Computed values

* Zn2SeS in Cm: PBEsol energy of mixing from ZnSe and ZnS in the P63mc structure 10.30 meV/atom
* Zn4Se3S in Cm: Stillinger-Weber (force field) energy of mixing from ZnSe and ZnS in the P63mc structure 6.880 meV/atom